r2SCAN+rVV10 predicts that CH$_{3}$Cl (Cmc2$_{1}$, no. 36) has a bulk-to-shear modulus ratio of 1.64, a longitudinal sound velocity of 3.53 km s⁻¹, a S-wave velocity V$_{S}$ of 2.05 km s⁻¹, a mean sound velocity v$_{m}$ of 2.27 km s⁻¹, a Debye temp. of 302 K and a κ$_{L}$,min of 0.85 W/m-K.
r2SCAN meta-GGA gives Ti$_{2}$Pt$_{9}$Sn (P4/mmm, no. 123) (remark: metallic, and in good metals electrons carry most of the heat) a bulk-to-shear modulus ratio of 2.72, a longitudinal sound velocity of 4.52 km s⁻¹, a S-wave velocity V$_{S}$ of 2.24 km s⁻¹, a mean sound velocity v$_{m}$ of 2.52 km s⁻¹, a Debye temp. of 301 K and a κ$_{L}$,min of 0.81 W/m-K.
r2SCAN meta-GGA gives Mg$_{2}$Ni$_{2}$Ge$_{3}$ (C2/m, no. 12) (remark: metallic, and in good metals electrons carry most of the heat) a bulk-to-shear modulus ratio of 2.35, a longitudinal sound velocity of 5.16 km s⁻¹, a S-wave velocity V$_{S}$ of 2.69 km s⁻¹, a mean sound velocity v$_{m}$ of 3.01 km s⁻¹, a Debye temp. of 361 K and a κ$_{L}$,min of 0.95 W/m-K.
r2SCAN meta-GGA predicts that IrCuGa$_{3}$ (C2/m, no. 12) (remark: metallic, and in good metals electrons carry most of the heat) has a bulk-to-shear modulus ratio of 2.48, a longitudinal sound velocity of 4.49 km s⁻¹, a S-wave velocity V$_{S}$ of 2.30 km s⁻¹, a mean sound velocity v$_{m}$ of 2.58 km s⁻¹, a Debye temp. of 308 K and a κ$_{L}$,min of 0.82 W/m-K.
r2SCAN+U predicts that Mg3MnO4 (Cmmm) has a bulk-to-shear modulus ratio of 1.47, a longitudinal sound velocity of 8.77 km s⁻¹, a S-wave velocity V$_{S}$ of 5.24 km s⁻¹, a mean sound velocity v$_{m}$ of 5.80 km s⁻¹, a Debye temp. of 808 K and a κ$_{L}$,min of 2.3 W/m-K.
r2SCAN meta-GGA gives Sr$_{3}$Si$_{4}$ (P4$_{2}$/mnm, no. 136) a bulk-to-shear modulus ratio of 1.57, a longitudinal sound velocity of 4.82 km s⁻¹, a S-wave velocity V$_{S}$ of 2.83 km s⁻¹, a mean sound velocity v$_{m}$ of 3.13 km s⁻¹, a Debye temp. of 311 K and a κ$_{L}$,min of 0.65 W/m-K.
r2SCAN meta-GGA predicts that Ti$_{4}$V$_{3}$Mo$_{4}$ (C2/m, no. 12) (remark: metallic, and in good metals electrons carry most of the heat) has a bulk-to-shear modulus ratio of 2.70, a longitudinal sound velocity of 5.75 km s⁻¹, a S-wave velocity V$_{S}$ of 2.86 km s⁻¹, a mean sound velocity v$_{m}$ of 3.21 km s⁻¹, a Debye temp. of 384 K and a κ$_{L}$,min of 1.0 W/m-K.
r2SCAN meta-GGA predicts that La$_{5}$Ga$_{4}$ (C2/m, no. 12) (remark: metallic, and in good metals electrons carry most of the heat) has a bulk-to-shear modulus ratio of 1.83, a longitudinal sound velocity of 3.32 km s⁻¹, a S-wave velocity V$_{S}$ of 1.87 km s⁻¹, a mean sound velocity v$_{m}$ of 2.08 km s⁻¹, a Debye temp. of 202 K and a κ$_{L}$,min of 0.42 W/m-K.
r2SCAN+rVV10 gives PS (P21/c) a bulk-to-shear modulus ratio of 1.83, a longitudinal sound velocity of 3.38 km s⁻¹, a S-wave velocity V$_{S}$ of 1.90 km s⁻¹, a mean sound velocity v$_{m}$ of 2.11 km s⁻¹, a Debye temp. of 218 K and a κ$_{L}$,min of 0.48 W/m-K.
r2SCAN meta-GGA predicts that Sr$_{2}$ScAsO$_{6}$ (Fm$\bar{3}$m, no. 225) has a bulk-to-shear modulus ratio of 1.52, a longitudinal sound velocity of 7.70 km s⁻¹, a S-wave velocity V$_{S}$ of 4.56 km s⁻¹, a mean sound velocity v$_{m}$ of 5.05 km s⁻¹, a Debye temp. of 658 K and a κ$_{L}$,min of 1.8 W/m-K.
r2SCAN meta-GGA predicts that SrCa2PdPt6B2 (R-3m) (remark: metallic, and in good metals electrons carry most of the heat) has a bulk-to-shear modulus ratio of 2.26, a longitudinal sound velocity of 4.33 km s⁻¹, a S-wave velocity V$_{S}$ of 2.28 km s⁻¹, a mean sound velocity v$_{m}$ of 2.55 km s⁻¹, a Debye temp. of 297 K and a κ$_{L}$,min of 0.75 W/m-K.
r2SCAN meta-GGA predicts that RuGe2 (C2/m) has a bulk-to-shear modulus ratio of 1.51, a longitudinal sound velocity of 5.76 km s⁻¹, a S-wave velocity V$_{S}$ of 3.41 km s⁻¹, a mean sound velocity v$_{m}$ of 3.78 km s⁻¹, a Debye temp. of 446 K and a κ$_{L}$,min of 1.1 W/m-K.